HSE06 predicts that GaCoIrSc [F-43m] has a formation energy per atom of -0.67 eV per atom.

TM predicts that Al₂PtMo [P4/mmm] has a formation energy per atom of -0.55 eV per atom.

PBEsol+D3(BJ) gives Cu2CdSnSeSTe2 [Cm] a formation energy per atom of -0.21 eV per atom.

MACE-MPA-0 (machine-learned potential) predicts that CdGe₂ZnO₄ [Pm] has a formation energy per atom of -1.32 eV per atom.

MACE-MPA-0 (machine-learned potential) gives TlNaS [P3m1] a formation energy per atom of -0.66 eV per atom.

PBEsol predicts that MgBaSe₂ [R3m] has a formation energy per atom of -1.54 eV per atom.

SevenNet-0 (machine-learned potential) predicts that LiAuNb [Cmme] (remark: doubtful: it relaxed to a cell whose proportions differ from the given one's by over 8%) has a formation energy per atom of -0.32 eV per atom.

rVV10 gives La₂SeO₅ [Aem2] a formation energy per atom of -2.70 eV per atom.